- NbSn$_{2}$Te$_{3}$SSe$_{2}$ (Cm): rVV10 formation energy -0.35 eV atom⁻¹
- LaGaSe2 (Cmcm), (110) surface, 8.2 Å film: r²SCAN+rVV10 vacuum work function 4.16 eV